{"compound": "the reaction Ir(cod)(Cp)* → Ir(cyclo[CCHCHCHCH])(cod)* + H* on Ir(211) precovered with 1.6 (Cp) per nm²", "system": "1.82 nm² cell, cod: 1,5-cyclooctadiene", "method": "harmonic transition-state theory on r2SCAN+rVV10//rev-vdW-DF2", "remark": "the same calculation in rev-vdW-DF2 missed its lab check on clean surfaces' barriers; an adsorbate's ring lies on the surface, and has nearly left its metal; the barrier may be far too high, as the path may not begin at the reactant's lowest pose; may be too fast, as any rise to the separated fragments isn't counted", "lg(k_fwd/s⁻¹) at 200 °C": 7.7, "lg(k_fwd/s⁻¹) at 300 °C": 8.5, "lg(k_fwd/s⁻¹) at 400 °C": 9.2}
{"compound": "reaction Ru(C2H5)Cp(CO)2* + O* → Ru(C2H4)Cp(CO)2* + OH* on Ru(0001) precovered with 7.5 O per nm²", "system": "1.59 nm² surface supercell", "method": "harmonic transition-state theory on r2SCAN+rVV10//rev-vdW-DF2", "remark": "the same calculation in rev-vdW-DF2 missed its lab check on clean surfaces' barriers; an adsorbed state may be short-lived; may be too fast, as any rise to the separated fragments isn't counted", "log10 of the forward rate constant in site⁻¹ s⁻¹ at 200 °C and unit coverages": -4.2, "log10 of the forward rate constant in site⁻¹ s⁻¹ at 300 °C and unit coverages": -1.1, "log10 of the forward rate constant in site⁻¹ s⁻¹ at 400 °C and unit coverages": 1.0}
{"compound": "RhCl(PF₃)₂* → Rh(PF₃)₂* + Cl* on Rh(211) already carrying 7.9 × 10¹⁴ O adatoms/cm²", "system": "1.78 nm² surface supercell", "method": "harmonic transition-state theory on rev-vdW-DF2", "remark": "this method missed its lab check on clean surfaces' barriers; the surface itself rearranges; the layer rearranges into a higher form than its reference, and a lower one may exist; it may split as it lands; the barrier may be far too high, as the path may not begin at the reactant's lowest pose; the saddle has no imaginary mode on a rigid slab; may be too fast, as any rise to the separated fragments isn't counted", "lg(k_fwd/s⁻¹) at 200 °C": 6.2, "lg(k_fwd/s⁻¹) at 300 °C": 7.3, "lg(k_fwd/s⁻¹) at 400 °C": 8.2}
{"compound": "breakdown of Al(CH₃)F₂ already adsorbed on molybdenum (110) into AlF₂* and CH₃*", "method": "harmonic transition-state theory on RPBE//rev-vdW-DF2", "remark": "no saddle, as the path falls straight to the products", "lg(k_fwd/s⁻¹) at 200 °C": 7.2, "lg(k_fwd/s⁻¹) at 300 °C": 7.9, "lg(k_fwd/s⁻¹) at 400 °C": 8.5, "base-10 logarithm of the per-site reverse rate constant in s⁻¹ at 300 °C and unit coverages": 7.0, "log10 of the reactive sticking probability at 300 °C": -0.4}
{"compound": "CHCHCHC(ads) → CCHCHC(ads) + H(ads) on the Pt(111) surface", "method": "harmonic transition-state theory on r2SCAN+rVV10//rev-vdW-DF2", "remark": "the same calculation in rev-vdW-DF2 missed its lab check on barriers", "lg(k_fwd/s⁻¹) at 200 °C": 10.9, "lg(k_fwd/s⁻¹) at 300 °C": 11.3, "lg(k_fwd/s⁻¹) at 400 °C": 11.5, "base-10 logarithm of the per-site reverse rate constant in s⁻¹ at 300 °C and unit coverages": 6.8}